When hexagonal zirconium antimonide (Zr<sub>5</sub>Sb<sub>4</sub>) (space group P6<sub>3</sub>/mcm) is calculated with r²SCAN, the N(E<sub>F</sub>) with SOC is 0.69 per eV per atom.

When monoclinic strontium cadmium plutonium oxide (Sr<sub>2</sub>CdPuO<sub>6</sub>) (space group P2<sub>1</sub>/c) is calculated with r²SCAN, the absolute local spin moment on Pu including SOC is 0.02 Bohr magnetons.

When Nb2O(PO4)2 (space group Cmce) is calculated with r²SCAN shifted to the HSE06 gap, the n<sub>a</sub>(589 nm) is 2.37, the b-axis refractive index at 589 nm is 6.42 and the real part of the refractive index for E ∥ c at 589 nm is 2.97.

When monoclinic CeSeSI<sub>2</sub> (space group C2/m) is calculated with r²SCAN+rVV10, the nearest-neighbour Se–S distance is 2.19 Å, the nearest-neighbour Ce–S distance is 2.78 Å and the nearest-neighbour Ce–I distance is 3.11 Å.

When BaPtNpO6 (space group P312) is calculated with r²SCAN, the E<sub>f</sub> is -2.33 eV per atom.

When trigonal tantalum niobium gallium boride (TaNbGaB) (space group P-3m1) is calculated with r²SCAN, the resistivity–mean free path product along the worst axis is 25.1 ×10⁻¹⁶ Ω m².

We ran r²SCAN on orthorhombic intermetallic Sr<sub>2</sub>NiAg (space group Amm2) and found that its dip position in the reflection spectrum is 600 nm and its reflectivity at the dip is 52 %.

We ran r²SCAN+rVV10 on NbTeSe (space group R3m) and found that its hyperbolic spectral bandwidth Δ(ħω) is 0.08 eV and its interband ε<sub>2</sub> averaged over 800–2500 nm is 6.0.